First-principles data

| crystal | space group | case | method | remark | highest zone-center phonon [cm⁻¹] |
|---|---|---|---|---|---|
| tetragonal CrV2ZnN | P4/mmm | - | DFT-PBEsol | without LO-TO splitting | 780 |
| trigonal NaIrS2 | P-3m1 | - | r²SCAN+D3(BJ) | without LO-TO splitting | 352 |
| HfFePtSi2 | I-4m2 | - | DFT-PBEsol | without LO-TO splitting | 566 |
| orthorhombic Cs2MgPb | Cmcm | - | SOGGA | without LO-TO splitting | 276 |
| cubic Mn6PtPd | Fm-3m | - | PET-OMat-S (machine-learned potential) | without LO-TO splitting | 240 |
| monoclinic SbTeSe3 | P21/m | - | DFT-PBEsol | without LO-TO splitting | 230 |
| tetragonal C4H8I4Sn | P-421c | at 4.5 GPa | rVV10 | without LO-TO splitting | 3119 |
| monoclinic Fe4Pt3Ni | C2/m | - | PET-OMat-S (machine-learned potential) | without LO-TO splitting | 238 |
| tetragonal CaLiSeF | P4/nmm | - | DFT-PBEsol | without LO-TO splitting | 453 |
| tetragonal Zn4SSeTe2 | P-4m2 | - | SevenNet-l3i5 (machine-learned potential) | without LO-TO splitting | 255 |
| Ag5Au2 | I4/mmm | - | MACE-MPA-0 (machine-learned potential) | without LO-TO splitting | 142 |
| hexagonal ordered HfTe0.5Se0.5 | P-6m2 | - | SevenNet-l3i5 (machine-learned potential) | without LO-TO splitting | 199 |
| monoclinic C10H16N2O3Se4 | C2/c | on the lattice of C10H16N2O3S4 | rVV10 | without LO-TO splitting | 3093 |
| monoclinic Lu2W2C3 | C2/m | - | SevenNet-l3i5 (machine-learned potential) | without LO-TO splitting | 734 |
| triclinic C6H3F5O3Se | P-1 | - | MACE-MPA-0+D3(BJ) (machine-learned potential) | without LO-TO splitting | 3148 |
| trigonal Hf2WV2Se10 | P-3m1 | - | rVV10 | without LO-TO splitting | 267 |
| NaGaAsH | P63mc | - | DFT-PBEsol | without LO-TO splitting | 1603 |
| cubic MnHg3Se4 | P-43m | - | MACE-MPA-0 (machine-learned potential) | without LO-TO splitting | 189 |
| triclinic C5H5BrNO4Re | P-1 | at 3 GPa | PET-OMat-S+D3(BJ) (machine-learned potential) | without LO-TO splitting | 3278 |
| hexagonal Fe4InGaN2 | P-6m2 | - | DFT-r2SCAN | doubtful; without LO-TO splitting | 515 |
| NaLu2NbO6 | P21/c | - | DFT-PBEsol | without LO-TO splitting | 738 |
| Co4PtSi5 | P4/m | - | SevenNet-l3i5 (machine-learned potential) | without LO-TO splitting | 421 |
| orthorhombic LaCoIr | Imma | at 10 GPa | DFT-r2SCAN | without LO-TO splitting | 244 |
| rhombohedral Rh4PtSi2 | R-3m | - | MACE-MPA-0 (machine-learned potential) | without LO-TO splitting | 312 |